Within PBEsol, the (100) surface of SrPd2P2 [I4/mmm] (8.4 Å film) is found to have a surface energy of 1.0 J/m2. Within PBEsol, the (11-20) face of Al2PAs [P3m1, trigonal] (11.8 Å slab) is found to have a surface energy of 0.8 J/m2. Within PET-MAD-S 1.6 (machine-learned potential), the (100) face of WMoC [I-4m2, tetragonal] (6.5 Å slab) is found to have a surface energy of 2.4 J/m2. The (010) face of Hf2Ta3C5 [Immm, orthorhombic] (9.0 Å slab) was studied in WC (remark: doubtful: it includes the strain energy of another functional's geometry), where its surface energy equals 1.8 J/m2. Within PET-MAD-S 1.6 (machine-learned potential), the (11-20) face of TiHfCN [R3m, rhombohedral] (9.4 Å slab) is found to have a surface energy of 3.5 J/m2. The (110) face of chalcopyrite MgSnP2 (4.2 Å slab) was studied in PBEsol (remark: doubtful: it includes the strain energy of another functional's geometry), where its surface energy equals 0.7 J/m2. Within r2SCAN, the (110) face of K2MgMnF6 [C2/m, monoclinic] (12.4 Å slab) (remark: doubtful: it includes the strain energy of another functional's geometry) is found to have a surface energy of 0.5 J/m2. The (100) face of Pt4Pd [C2/m, monoclinic] (8.0 Å slab) was studied in PBEsol, where its surface energy equals 2.2 J/m2.